Calculated properties

zinc-blende GaAs [F-43m], substitutional Ca impurity at the Ga site (Ca_Ga) | DD-RSH-CAM | nearest-neighbor Ca-As distance (charge state +1) 2.78 angstrom | distance of the Ca atom from the lattice site, charge +1 1.14 angstrom | nearest-neighbor Ca-As distance (charge state 0) 2.69 angstrom | distance of the Ca atom from the lattice site, charge 0 0.80 angstrom | nearest-neighbor Ca-As distance (charge state -1) 2.65 angstrom | distance of the Ca atom from the lattice site, charge -1 0.32 angstrom